Simulation summary

compound & symmetry & case & functional & remark & result & measured \\
\hline
AuCu4Mg4 & I4/mmm & - & r2SCAN+SOC & doubtful: it includes the strain energy of another functional's geometry & formation energy from the elements -0.12 eV atom⁻¹ & - \\
BaTiN2 & P4/nmm & neutral Vac_{N} (4-fold site), periodic cell with 32 atoms & DFT-HSE06 & - & calculated largest E_g near the Fermi energy 0.438 eV; calculated gap between the highest occupied and lowest unoccupied levels 0.000 eV & - \\
tellurium trioxide & R-3c & Mn_{Te}, 25% Mn-doped & vdW-DF-cx+U & - & total magnetization of the cell 1 μ_B; highest spin moment of any atom 2.919 μ_B & - \\
Mg2TeO5 & C2/c & neutral Mg_{Te}, periodic cell with 48 atoms & DFT-r2SCAN & - & total magnetization of the cell 4 μ_B; highest spin moment of any atom 0.805 μ_B & - \\
nickel tantalate & P4_2/mnm & Ag_{Ni}, site fraction 1/4 & DFT-PBEsol & doubtful: the cell isn't fully relaxed & total magnetization of the cell 6.531 μ_B; highest spin moment of any atom 1.586 μ_B & - \\
CsZnAs & C2/m & (010) facet, 10.4 Å thick & LDA+U & - & EA 2.65 eV & - \\
Sr4Zn & I4/m & (101) facet, 3.7 Å thick & BEEF-vdW & - & D(E) averaged from about 0.2 eV below to about 0.2 eV above E_F 1.275 states/eV per atom & - \\
Ca2B2SiO7 & P-421m & S substituting for O (next to 2 B), 1 in 28 & DSH & - & calculated largest E_g near the Fermi energy 7.680 eV; calculated gap between the highest occupied and lowest unoccupied levels 7.680 eV & - \\
ilmenite-type LN & - & - & PBEsol+DMFT & - & long-time d-shell moment in the paramagnet (maximum over sites) 0.037 μ_B; maximum instantaneous local moment of a d shell 1.366 μ_B & - \\
BaSr3S4 & P6_3/mmc & - & DFT-HSE06 & - & mean atomic volume 28.8 Å³ per atom & - \\
Nb4Si4Bi3Sb & I4mm & - & PET-OMat-S (machine-learned potential) & - & mean atomic volume 19.6 Å³ per atom & - \\
Ca2MgS3 & Immm & (010) facet, 13.8 Å thick & WC & - & ionisation energy 4.75 eV & - \\
Sr3Mg3Sn2O & P1 & - & DFT-r2SCAN & - & D(E) averaged from about 0.4 eV below to about 0.4 eV above E_F 0.234 states/eV per atom; arithmetic mean of the Voigt and Reuss shear moduli 21.62 GPa; Young's modulus E in the Hill approximation 52.98 GPa; ω_max(Γ) of the simulation cell 449.4 cm-1; ΔE_mix vs. P-3m1 Sr6Sn2O and P-3m1 Mg6Sn2O -25.06 meV per atom; Poisson's ratio ν_H in the Hill approximation 0.225 & - \\
Ti2MoCo & P4/mmm & - & DFT-PBEsol & - & D(E) averaged from about 0.4 eV below to about 0.4 eV above E_F 0.861 states/eV per atom; spin polarization near E_F 0.53 %; highest spin moment of any atom 0.131 μ_B & - \\
Sr3Al2Si2 & Immm & (010) facet, 9.5 Å thick & DFT-PBEsol & - & E_vac − E_F 3.21 eV & - \\
copper aluminum telluride & I-42d & Hf_{Cu}, site fraction 1/10 & DFT-HSE06 & doubtful & calculated largest E_g near the Fermi energy 1.058 eV & undoped CuAlTe2 (I-42d): band gap = 2.06 eV \\
Cu3PSe4 & Pmn21 & Mo substituting for P, 1 in 4 & vdW-DF2 & - & total magnetization of the cell 0.944 μ_B; highest spin moment of any atom 0.777 μ_B & - \\
NbCoSi & F-43m & - & DFT-HSE06 & - & arithmetic mean of the Voigt and Reuss shear moduli 124.6 GPa; Young's modulus E in the Hill approximation 313.6 GPa; elastic constant C11 386.6 GPa; elastic constant C12 131.8 GPa; elastic constant C44 122.7 GPa; Poisson's ratio ν_H in the Hill approximation 0.259 & - \\
YNiCuSi2 & I-4m2 & (100) facet, 11.8 Å thick & DFT (LDA) & - & D(E) averaged from about 0.2 eV below to about 0.2 eV above E_F 0.535 states/eV per atom & - \\
YAsS & Pnma & (010) facet, 5.7 Å thick & DFT-HSE06 & - & E_vac − E_F 4.80 eV & - \\
L12 Pt3Sn & Pm-3m & Ge substituting for Pt, 1 in 24 & DFT-HSE06 & - & D(E) averaged from about 0.4 eV below to about 0.4 eV above E_F 0.296 states/eV per atom & - \\
BeZn2Te3 & P3m1 & - & MACE-MPA-0 (machine-learned potential) & - & mean atomic volume 27.4 Å³ per atom & - \\
La4RuIr & Cmmm & (100) surface, 4.7 Å film & HISS+SOC & doubtful: it includes the strain energy of another functional's geometry & γ_surf 0.80 J/m^2 & - \\
Cu2HgSiSe2Te2 & Fmm2 & Sb_{Hg}, site fraction 1/4 & WC & - & calculated gap between the highest occupied and lowest unoccupied levels 0.000 eV & - \\